Simulation summary

## K2Ba4C12H7 (P-3m1, No. 164)
r2SCAN+rVV10 results
formation energy: -0.30 eV/atom

## Mo6Ti9N14 (P63/mcm, No. 193)
DFT-HSE06 results
calculated band gap: 0.00 eV

## TcLa15O15Se4S8F (1 0 -2) surface (Pm, No. 6)
DFT-r2SCAN results
surface energy: 0.70 J/m2

## TaNaO2 (P63/mmc, No. 194)
DFT-r2SCAN results
mean surface energy of the equilibrium shape: 1.47 J/m²
share of the equilibrium shape on its main form of face: 34 %
flatness of the equilibrium shape: 1.4
elongation of the equilibrium shape: 1
sphericity of the equilibrium shape: 0.90
formation energy of a 5 nm particle: -2.308 eV per atom